Computed values

compound & space group & theory & result \\
\hline
NiSb2V & P63/mmc, #194 & PBEsol+DMFT & calculated Eg 0.0 eV \\
MnPdS3Se & Cm, #8 & PBEsol+SOC & magnetic moment per atom 0.5 Bohr magnetons per atom \\
Al2AsSb & R3m & hybrid DFT (HSE06) & calculated Eg 1.3 eV \\
Hf2O8SiZr & P-42m, #111 & mBEEF & volume 10 Å3/atom \\